Simulation summary

With r²SCAN, we obtain for Tl2HgSnTe4 (space group I-42m) a formation enthalpy of -0.30 eV/atom.
Calculations on Tl5Br4I (space group C2/m) with AM05 yield a formation enthalpy of -0.91 eV/atom.
Calculations on Co8In (space group I4/mmm) with MACE-MPA-0 (machine-learned potential) yield a formation enthalpy of 0.09 eV/atom.
With GGA-PBEsol, we obtain for Rb2IBrF2 (space group Cmcm) a formation enthalpy of -1.90 eV/atom.
With GGA-PBEsol, we obtain for Cr2RhN (space group R3m) a formation enthalpy of -0.39 eV/atom.
With rVV10, we obtain for Hf4SSeTe6 (space group Pm) a formation enthalpy of -0.78 eV/atom.
Calculations on HfB (space group Cmcm) with GGA-PBEsol yield a formation enthalpy of -0.77 eV/atom. In the lab, HfB (phase not stated) shows a formation enthalpy of -1.02 eV/atom (298 K).
Calculations on PbZrO3 (space group R-3c) with MACE-MPA-0 (machine-learned potential) yield a formation enthalpy of -2.58 eV/atom.
Calculations on HfZrTaTe6 (space group Cm) with r²SCAN (remark: doubtful: it includes the strain energy of another functional's geometry) yield a formation enthalpy of -0.78 eV/atom.
With GGA-PBEsol, we obtain for Hf3Zr3O2 (space group P1) a formation enthalpy of -1.48 eV/atom.
With LDA, we obtain for VMo (space group Pm-3m) (remark: doubtful: it includes the strain energy of another functional's geometry) a formation enthalpy of -0.12 eV/atom.
Calculations on Ta4Ir (space group I4/m) with PET-OMAD-S (machine-learned potential) yield a formation enthalpy of -0.27 eV/atom.
Calculations on YScPd2 (space group P4/mmm) with r²SCAN+rVV10 (remark: doubtful: it includes the strain energy of another functional's geometry) yield a formation enthalpy of -0.91 eV/atom.
With r²SCAN, we obtain for Pb6Sn6S8Te3Se (space group Cm) (remark: doubtful: it includes the strain energy of another functional's geometry) a formation enthalpy of -0.48 eV/atom.
With r²SCAN, we obtain for Rb2Ni3S4 (space group Fmmm) a formation enthalpy of -0.90 eV/atom.
Calculations on Mn3Ir (space group Pm-3m) with GGA-PBEsol yield a formation enthalpy of -0.09 eV/atom.
With GGA-PBEsol, we obtain for Ge2Sb3O10 (space group C2/m) a formation enthalpy of -1.42 eV/atom.
Calculations on Sc2PAs (space group R-3m) with r²SCAN+D3(BJ)+SOC (remark: doubtful: it includes the strain energy of another functional's geometry) yield a formation enthalpy of -1.69 eV/atom.
With SevenNet-0 (machine-learned potential), we obtain for Sr6SSe3Te2 (space group C2/m) a formation enthalpy of -1.96 eV/atom.
Calculations on Hf2ZrNi4Ge2Si2 (space group Imm2) with HSE yield a formation enthalpy of -0.85 eV/atom.
With GGA-PBEsol, we obtain for Pd2Si5GeP4 (space group P1) a formation enthalpy of -0.30 eV/atom.
Calculations on PtS2Cl2 (space group C2/m) with SevenNet-l3i5+D3(BJ) (machine-learned potential) (remark: doubtful: it relaxed to a cell whose proportions differ from the given one's by over 8%) yield a formation enthalpy of -0.50 eV/atom.
With GGA-PBEsol, we obtain for Ag3Hg2In3Te8 (space group P-4) a formation enthalpy of -0.20 eV/atom.
With BEEF-vdW, we obtain for NaBH4 (space group P42/nmc) a formation enthalpy of -0.32 eV/atom. When NaBH4 (Fm-3m) is measured, the formation enthalpy is -183 kJ/mol (298 K).